Calculated properties

r²SCAN+rVV10 predicts that diamond(100)-(2×1), with one H on each dimer atom, after replacing 11.9 H per nm² by Br (1.01 nm² cell) (remark: a rebuilt layer, which a real surface needn't reach; from a provisional projection) has a mean Br-C ICOHP (added Br bonded to 1 C) of -7.10 eV and a mean Br-C bond order ICOBI (added Br bonded to 1 C) of 0.98.